With HSE06, we obtain for the (11-20) surface plane of Y2C electride (5.3-Å-thick slab) (remark: doubtful: it includes the strain energy of another functional's geometry) a surface formation energy of 1.50 J m-2.
With r²SCAN, we obtain for the (10-10) surface plane of Ba2 Cu1 Zn1 in P63/mmc (7.7-Å-thick slab) a surface formation energy of 0.59 J m-2.
Calculations on the (100) surface plane of Ir1 P1 Te1 in Pmn21 (9.6-Å-thick slab) with r²SCAN+rVV10 (remark: doubtful: it includes the strain energy of another functional's geometry) yield a surface formation energy of 1.62 J m-2.
Calculations on the (110) surface plane of Ir1 V3 in Fm-3m (4.2-Å-thick slab) with PBEsol yield a surface formation energy of 2.89 J m-2.